Calculated properties

- V5CrFe4 (P4/mmm): PET-OMat-S (machine-learned potential) Hill shear modulus 69.95 GPa, Young's modulus (Voigt–Reuss–Hill average) 188.3 GPa, elastic modulus C11 289.9 GPa, elastic modulus C12 165.8 GPa, elastic modulus C13 157.0 GPa, elastic modulus C33 297.1 GPa
- CrMo3 (Fm-3m), at 5 GPa: SevenNet-0 (machine-learned potential) Hill shear modulus 18.73 GPa, Young's modulus (Voigt–Reuss–Hill average) 54.88 GPa, elastic modulus C11 320.8 GPa, elastic modulus C12 231.2 GPa, elastic modulus C44 9.49 GPa, Voigt-Reuss-Hill Poisson ratio ν_VRH 0.465
- BaPt2Si (P6_3/mmc): MACE-MPA-0 (machine-learned potential) Hill shear modulus 28.95 GPa, Young's modulus (Voigt–Reuss–Hill average) 77.34 GPa, elastic modulus C11 140.9 GPa, elastic modulus C12 85.27 GPa, elastic modulus C13 44.12 GPa, elastic modulus C33 102.5 GPa
- ordered Al0.5Ga0.5P0.25As0.75 (F-43m): r2SCAN Hill shear modulus 48.54 GPa, Young's modulus (Voigt–Reuss–Hill average) 120.7 GPa, elastic modulus C11 123.2 GPa, elastic modulus C12 55.84 GPa, elastic modulus C44 62.00 GPa
- Ni7Si (Fm-3m): SevenNet-l3i5 (machine-learned potential) Hill shear modulus 76.31 GPa, Young's modulus (Voigt–Reuss–Hill average) 200.9 GPa, elastic modulus C11 242.3 GPa, elastic modulus C12 152.8 GPa, elastic modulus C44 109.1 GPa, Voigt-Reuss-Hill Poisson ratio ν_VRH 0.317
- LaAsS4 (I4_1/a): SevenNet-0 (machine-learned potential) Hill shear modulus 17.65 GPa, Young's modulus (Voigt–Reuss–Hill average) 48.07 GPa, elastic modulus C11 82.19 GPa, elastic modulus C12 52.06 GPa, elastic modulus C13 44.40 GPa, elastic modulus C33 78.22 GPa
- MnFeCoNi5 (P4/mmm): PET-OMat-S (machine-learned potential) Hill shear modulus 91.95 GPa, Young's modulus (Voigt–Reuss–Hill average) 235.7 GPa, elastic modulus C11 242.4 GPa, elastic modulus C12 149.8 GPa, elastic modulus C13 143.3 GPa, elastic modulus C33 263.4 GPa
- Cu2N2C2SO (Pm): rev-vdW-DF2 Hill shear modulus 5.09 GPa, Young's modulus (Voigt–Reuss–Hill average) 13.61 GPa, Voigt-Reuss-Hill Poisson ratio ν_VRH 0.336, longitudinal sound velocity vl (polycrystalline) 2.617 km s⁻¹, isotropic aggregate VS 1.300 km s⁻¹
- ordered AlAs0.4Sb0.6 (R-3m): PET-OMAD-S (machine-learned potential) Hill shear modulus 30.35 GPa, Young's modulus (Voigt–Reuss–Hill average) 79.12 GPa, elastic modulus C11 108.4 GPa, elastic modulus C12 41.81 GPa, elastic modulus C13 49.95 GPa, elastic modulus C33 104.1 GPa
- Ta3Ru3GeSi2 (P-62m): SevenNet-0 (machine-learned potential) Hill shear modulus 31.82 GPa, Young's modulus (Voigt–Reuss–Hill average) 91.20 GPa, elastic modulus C11 274.7 GPa, elastic modulus C12 198.4 GPa, elastic modulus C13 213.3 GPa, elastic modulus C33 249.1 GPa
- Co3Al3Si (R-3m): PET-OMat-S (machine-learned potential) Hill shear modulus 86.22 GPa, Young's modulus (Voigt–Reuss–Hill average) 219.2 GPa, elastic modulus C11 299.7 GPa, elastic modulus C12 111.8 GPa, elastic modulus C13 79.78 GPa, elastic modulus C33 296.2 GPa
- Ta2In2C (R-3m): PET-OMAD-S (machine-learned potential) Hill shear modulus 69.22 GPa, Young's modulus (Voigt–Reuss–Hill average) 177.2 GPa, elastic modulus C11 218.6 GPa, elastic modulus C12 72.15 GPa, elastic modulus C13 89.99 GPa, elastic modulus C33 277.7 GPa
- Ta6FeBi2 (P-62m): MACE-MPA-0 (machine-learned potential) Hill shear modulus 54.97 GPa, Young's modulus (Voigt–Reuss–Hill average) 149.4 GPa, elastic modulus C11 227.9 GPa, elastic modulus C12 149.6 GPa, elastic modulus C13 147.8 GPa, elastic modulus C33 242.5 GPa
- PbTa5Ge6 (Cmmm): PET-OMat-S (machine-learned potential) Hill shear modulus 20.13 GPa, Young's modulus (Voigt–Reuss–Hill average) 57.19 GPa, Voigt-Reuss-Hill Poisson ratio ν_VRH 0.421, longitudinal sound velocity vl (polycrystalline) 3.635 km s⁻¹, isotropic aggregate VS 1.345 km s⁻¹, Debye temperature from elastic constants 169.6 K
- Na2ZnGeTe4 (I-4): PET-OMat-S (machine-learned potential) Hill shear modulus 6.99 GPa, Young's modulus (Voigt–Reuss–Hill average) 18.79 GPa, elastic modulus C11 43.12 GPa, elastic modulus C12 15.06 GPa, elastic modulus C13 17.88 GPa, elastic modulus C33 17.40 GPa
- ordered Sn0.125Ge0.5625Si0.3125 (R3m): PET-OMat-S (machine-learned potential) Hill shear modulus 40.16 GPa, Young's modulus (Voigt–Reuss–Hill average) 98.36 GPa, elastic modulus C11 116.6 GPa, elastic modulus C12 30.98 GPa, elastic modulus C13 27.42 GPa, elastic modulus C33 131.2 GPa
- C3Ge12Si (R3m): PET-MAD-S 1.6 (machine-learned potential) Hill shear modulus 50.87 GPa, Young's modulus (Voigt–Reuss–Hill average) 128.2 GPa, elastic modulus C11 151.8 GPa, elastic modulus C12 46.22 GPa, elastic modulus C13 52.44 GPa, elastic modulus C33 204.8 GPa
- KPtF3 (Pm-3m): PET-MAD-S 1.6 (machine-learned potential) Hill shear modulus 12.43 GPa, Young's modulus (Voigt–Reuss–Hill average) 35.58 GPa, elastic modulus C11 130.3 GPa, elastic modulus C12 64.06 GPa, elastic modulus C44 5.53 GPa, Voigt-Reuss-Hill Poisson ratio ν_VRH 0.431
- SrNiSeO6 (P312), on the lattice of SrNiTeO6: r2SCAN Hill shear modulus 53.05 GPa, Young's modulus (Voigt–Reuss–Hill average) 131.4 GPa, elastic modulus C11 208.2 GPa, elastic modulus C12 57.81 GPa, elastic modulus C13 35.60 GPa
- MnPtAu2 (P4/mmm): PET-OMat-S (machine-learned potential) (remark: not the ground state) Hill shear modulus 46.65 GPa, Young's modulus (Voigt–Reuss–Hill average) 126.8 GPa, elastic modulus C11 197.4 GPa, elastic modulus C12 121.2 GPa, elastic modulus C13 132.9 GPa, elastic modulus C33 182.7 GPa
- RbKLiP (P63mc): PET-OMat-S (machine-learned potential) (remark: doubtful: it relaxed to a cell whose proportions differ from the given one's by over 8%) Hill shear modulus 6.67 GPa, Young's modulus (Voigt–Reuss–Hill average) 16.31 GPa, elastic modulus C11 31.35 GPa, elastic modulus C12 13.65 GPa, elastic modulus C13 3.81 GPa, elastic modulus C33 7.75 GPa
- MnCo4MgAl2 (Pmmm): PET-OMat-S (machine-learned potential) Hill shear modulus 89.94 GPa, Young's modulus (Voigt–Reuss–Hill average) 225.8 GPa, Voigt-Reuss-Hill Poisson ratio ν_VRH 0.256, longitudinal sound velocity vl (polycrystalline) 6.538 km s⁻¹, isotropic aggregate VS 3.747 km s⁻¹, Debye temperature from elastic constants 542.0 K
- zincblende zinc polonide: PET-MAD-S 1.6 (machine-learned potential) Hill shear modulus 18.08 GPa, Young's modulus (Voigt–Reuss–Hill average) 47.38 GPa, elastic modulus C11 56.78 GPa, elastic modulus C12 33.94 GPa, elastic modulus C44 24.61 GPa, Voigt-Reuss-Hill Poisson ratio ν_VRH 0.310
- Ag3NbSeTe3 (R3m): MACE-MPA-0+D3(BJ) (machine-learned potential) Hill shear modulus 12.07 GPa, Young's modulus (Voigt–Reuss–Hill average) 31.40 GPa, elastic modulus C11 43.49 GPa, elastic modulus C12 18.85 GPa, elastic modulus C13 18.76 GPa, elastic modulus C33 37.18 GPa